First-principles data

InGaZnO4 (P2/m, No. 10), Li_Zn–N_O pair, Ga and Zn arranged in rows, defect of C1 symmetry in the +3 charge state
functional: HSE06 at r²SCAN's lattice
remark: further local modes may be missing
smallest bond length r(N–O) at the defect centre: 1.315 Å
⟨d(Li–O)⟩ over 2 O neighbors of the defect Li: 1.776 Å

HfO2 (Pca21), F on O's site next to N on O's site, charge +2, at a 3-fold site of O, C1 symmetry
functional: RPBE at r²SCAN's lattice
length of the defect's N-O bond: 1.573 Å
⟨d(F–Hf)⟩ over 2 Hf neighbors of the defect F: 2.193 Å

beta-Ga2O3, point defect N_i, C1-symmetric defect with net charge +2
functional: RPBE at r²SCAN's lattice
smallest bond length r(N–O) at the defect centre: 1.304 Å

bare CoSi2(111), ending in a Si-Co-Si trilayer, N atom (bonded to O and Co, and to Si and Co of the surface) of intact adsorbed Co(CO)3(NO), coverage 0.91 per nm²
functional: r²SCAN+rVV10
remark: at best metastable, as a reacted form is lower
N-O bond distance: 1.44 Å
N-Co bond distance: 1.92 Å
N–Si(surf) bond length: 1.87 Å
N–Co(surf) bond length: 1.88 Å
z coordinate relative to the highest non-hydrogen atom of the slab without adsorbate: 1.1 Å

bare RuAl (110) substrate, N atom (in C2CoNO3; bonded to O and Co, and to Ru of the surface) of reacted Co(CO)3(NO) (split into C2CoNO3 (on Al and Ru) and CO (on Ru)), 1.00 nm⁻² coverage
functional: r²SCAN+rVV10
remark: other products may be lower
N-O bond distance: 1.19 Å
N-Co bond distance: 1.80 Å
N–Ru(surf) bond length: 1.91 Å
z coordinate relative to the highest non-hydrogen atom of the slab without adsorbate: 2.1 Å

α-quartz SiO2 (P3221, No. 154), point defect N_i, C1-symmetric defect with net charge +1
functional: PBEsol at r²SCAN's lattice
length of the defect's N-O bond: 1.218 Å

(2×2)-O_fcc/Ir(111) at θ_O = 0.25, N atom (bonded to O, and to Ir of the surface) of intact adsorbed NO, 0.98 nm⁻² coverage
functional: r²SCAN+rVV10
N-O bond distance: 1.15 Å
N–Ir(surf) bond length: 1.76 Å
z coordinate relative to the highest non-hydrogen atom of the slab without adsorbate: 0.7 Å

α-Al2O3, N_O–V_Al pair, C1-symmetric defect with net charge +4
functional: r²SCAN
smallest bond length r(N–O) at the defect centre: 1.197 Å
net μ_spin: 0 Bohr magnetons

C-type Sc2O3, Mg_Sc–N_O pair, C1-symmetric defect with net charge +2
functional: r²SCAN
length of the defect's N-O bond: 1.267 Å
⟨d(Mg–O)⟩ over 4 O neighbors of the defect Mg: 2.010 Å
net μ_spin: 2 Bohr magnetons

c-In2O3, point defect N_O, C1-symmetric defect with net charge +2
functional: HSE06 at r²SCAN's lattice
length of the defect's N-O bond: 1.380 Å

wurtzite ZnO (P63mc), interstitial N, charge 0, Cs symmetry
functional: r²SCAN
length of the defect's N-O bond: 1.372 Å
net μ_spin: 1 Bohr magnetons

HfZrO4 (Pc), N on O's site next to a vacancy of O, polar orthorhombic phase, Hf and Zr in alternate (001) planes, charge +3, at a 3-fold site of O, C1 symmetry
functional: PBEsol at r²SCAN's lattice
length of the defect's N-O bond: 1.494 Å

bare C54-TiSi2(001), N atom (bonded to O, and to 2 Si and Ti of the surface) of intact adsorbed NO, coverage 0.64 per nm²
functional: r²SCAN+rVV10
remark: the thin slab distorts; the surface is metastable, as it has a lower form; at best metastable, as a reacted form is lower
N-O bond distance: 1.39 Å
shortest N–Si_surf bond distance: 1.87 Å
maximum bond length r_max(N–Si_surf): 1.88 Å
N–Ti(surf) bond length: 2.09 Å
z coordinate relative to the highest non-hydrogen atom of the slab without adsorbate: 1.0 Å